{"formula": "MgNbNi₂", "sg": "P4/mmm, no. 123", "xc": "r2SCAN-L", "formation energy [eV per atom]": -0.16}